Calculations on Zr4HfTaMo2C8 (C2/m, no. 12) ((001) plane strained biaxially by +1%) with PET-OMat-S (machine-learned potential) yield an energy relative to the unstrained cell of 3.592 meV/atom and a mean in-plane stress, positive in tension of 4.845 GPa.
With MACE-MPA-0 (machine-learned potential), we obtain for LuCuO2 (R-3m, no. 166) (ε_[1-100] = -1.6%, uniaxial) a volume of 14.6 Å³ per atom.
Calculations on AgHg2GaS4 (I-42m, no. 121) with LDA yield a lowest optical phonon at the zone centre (negative if imaginary) of 18.74 cm⁻¹.
Measurements on ZrSe2 (hexagonal, P-3m1) find a density of 5.48 g/cm³. Calculations on ZrSe2 (R-3m) with r²SCAN+D3(BJ) yield a density of 5.330 g/cm³, a mean distance to the nearest neighbour of 2.690 Å, a lattice constant a of 3.787 Å, a lattice constant c of 37.50 Å and a mean distance from the Se site to its 3 nearest neighbours of 2.690 Å.
Calculations on In4Sn4Bi3Sb (P-43m) with PBEsol yield a volume of 32.3 Å³ per atom.
With LDA, we obtain for SnZnSi2O6 (R3) (remark: doubtful: it includes the strain energy of another functional's geometry) a formation energy of -2.40 eV per atom.
Calculations on CaMg3Ti4N8 (P1) with vdW-DF2 yield a calculated band gap of 2.48 eV.
With PET-OMat-S (machine-learned potential), we obtain for CaPtAl2 (Cmcm, no. 63) a bulk modulus of 64 GPa.